Li10N3Br [P-6m2], (0001) biaxial strain, ε = +2% by PBEsol+D3(BJ) => E_strained − E_unstrained 3.562 meV/atom, average in-plane stress (tensile positive) 2.409 GPa
Zr6PtSb2 [P-62m], +3.6% biaxial (11-20) strain at constant perpendicular cell length by SevenNet-l3i5 (machine-learned potential) => E_strained − E_unstrained 37.85 meV/atom, average in-plane stress (tensile positive) 6.975 GPa
LaFBr2 [P6_3/mmc], under uniaxial strain of +0.75% in the [11-20] direction by rVV10 => E_strained − E_unstrained 0.322 meV/atom, uniaxial stress (tension positive) 0.510 GPa
Sn4GeTe5 [I4], strained +2.25% in shear between [100] and [001] by GGA-PBEsol => E_strained − E_unstrained 0.582 meV/atom, shearing stress (τ) 0.291 GPa
MgHg2ZnTe4 [P3m1], strained +2.25% in shear between [11-20] and [0001] by PET-OMat-S (machine-learned potential) => E_strained − E_unstrained 0.663 meV/atom, shearing stress (τ) 0.273 GPa
CaAu2AgZn2 [P-3m1], (0001) biaxial strain, ε = -1% by r²SCAN (remark: doubtful) => E_strained − E_unstrained 1.979 meV/atom
Cd2Zn3S2Se3 [Imm2], +1.5% biaxial strain in the (001) plane, other dimensions held by r²SCAN+D4 => E_strained − E_unstrained 4.394 meV/atom, average in-plane stress (tensile positive) 1.945 GPa
Sr4ZrPb3O12 [P-1], (010) biaxial strain, ε = -0.8% by GGA-PBEsol => E_strained − E_unstrained 1.261 meV/atom, average in-plane stress (tensile positive) -1.773 GPa
InAl2PAs2 [I-4m2], under uniaxial strain of -1% in the [110] direction by r²SCAN => E_strained − E_unstrained 0.549 meV/atom, uniaxial stress (tension positive) -0.728 GPa
LiIrSe2 [R-3m], (11-20) biaxial strain, ε = +1.5% by PET-OMAD-S (machine-learned potential) => E_strained − E_unstrained 2.303 meV/atom, average in-plane stress (tensile positive) 1.328 GPa
PtNiCuAl3 [P3m1], under uniaxial strain of +1.2% in the [1-100] direction by r²SCAN (remark: doubtful) => E_strained − E_unstrained 0.401 meV/atom
CuBS2 [I-42d], (100) biaxial strain, ε = +2.25% by WC => E_strained − E_unstrained 7.430 meV/atom, average in-plane stress (tensile positive) 3.914 GPa
CuAl2-type Ta2Ni [I4/mcm], -1.5% biaxial strain in the (001) plane by PET-MAD-S 1.6 (machine-learned potential) => E_strained − E_unstrained 8.837 meV/atom, average in-plane stress (tensile positive) -6.160 GPa
Ga8TeSe7 [P3m1], under uniaxial strain of +0.75% in the [11-20] direction by r²SCAN+D3(BJ) => E_strained − E_unstrained 0.400 meV/atom, uniaxial stress (tension positive) 0.670 GPa
Pb4SnTe5 [R-3m], -3% biaxial (0001) strain at constant perpendicular cell length by r²SCAN => E_strained − E_unstrained 19.80 meV/atom, average in-plane stress (tensile positive) -3.286 GPa
Sc2GaN3 [I4/mmm], (001) biaxial strain, ε = +1% by MACE-MPA-0+D3(BJ) (machine-learned potential) => E_strained − E_unstrained 2.145 meV/atom, average in-plane stress (tensile positive) 3.115 GPa
Pt2P3N [P21], -1.5% uniaxial strain along [010] by GGA-PBEsol => E_strained − E_unstrained 3.630 meV/atom, uniaxial stress (tension positive) -5.626 GPa
Zn3S2Se [P3m1], (0001) biaxial strain, ε = -1.5% by LDA => E_strained − E_unstrained 5.019 meV/atom, average in-plane stress (tensile positive) -2.541 GPa
GeSi3 [P-4m2], +2.4% uniaxial strain along [100] by LDA => E_strained − E_unstrained 5.398 meV/atom, uniaxial stress (tension positive) 3.527 GPa
Sb2S2Te [R-3m], +1.5% biaxial strain in the (0001) plane, other dimensions held by PET-OMAD-S+D3(BJ) (machine-learned potential) => E_strained − E_unstrained 3.680 meV/atom, average in-plane stress (tensile positive) 1.521 GPa
K2Na2TiTe4 [C222], (100) biaxial strain, ε = -1% by r²SCAN => E_strained − E_unstrained 0.387 meV/atom, average in-plane stress (tensile positive) -0.153 GPa
Hg3In3As2PSe3 [Cm], +4.5% biaxial (010) strain at constant perpendicular cell length by GGA-PBEsol => E_strained − E_unstrained 40.88 meV/atom, average in-plane stress (tensile positive) 4.709 GPa
CaRhCoP2 [I-4m2], +4.5% shear strain between [110] and [001] by MACE-MPA-0 (machine-learned potential) => E_strained − E_unstrained 5.542 meV/atom, shearing stress (τ) 2.680 GPa
rhombohedral graphite (C), -3.6% biaxial (0001) strain at constant perpendicular cell length by vdW-DF3-opt2 => E_strained − E_unstrained 98.16 meV/atom, average in-plane stress (tensile positive) -54.08 GPa
RbKAlF5 [Pmmm], strained +4.5% in shear between [010] and [100] by r²SCAN => E_strained − E_unstrained 1.646 meV/atom, shearing stress (τ) 0.694 GPa
β-Bi2Ti4O11, (001) biaxial strain, ε = -1% by PET-OMat-S (machine-learned potential) => E_strained − E_unstrained 1.958 meV/atom, average in-plane stress (tensile positive) -2.512 GPa
MgCu2GeSe4 [I-42m], under uniaxial strain of -3% in the [001] direction by GGA-PBEsol => E_strained − E_unstrained 2.367 meV/atom, uniaxial stress (tension positive) -1.101 GPa
β-W-type Nb3In, (110) biaxial strain, ε = +0.5% by PET-OMAD-S (machine-learned potential) => E_strained − E_unstrained 0.338 meV/atom, average in-plane stress (tensile positive) 0.562 GPa
α-Ga2O3 [R-3c], +3% uniaxial strain along [1-100] by GFN1-xTB (tight binding) => E_strained − E_unstrained 2.508 meV/atom, uniaxial stress (tension positive) 2.212 GPa
CaAgRhH6 [F-43m], under uniaxial strain of +0.75% in the [001] direction by GGA-PBEsol => E_strained − E_unstrained 0.118 meV/atom, uniaxial stress (tension positive) 0.555 GPa
Föppl-structure LiO, under uniaxial strain of -1% in the [11-20] direction by WC => E_strained − E_unstrained 0.372 meV/atom, uniaxial stress (tension positive) -1.471 GPa
Al3NP2 [P3m1], (0001) biaxial strain, ε = -3% by r²SCAN => E_strained − E_unstrained 22.26 meV/atom, average in-plane stress (tensile positive) -7.295 GPa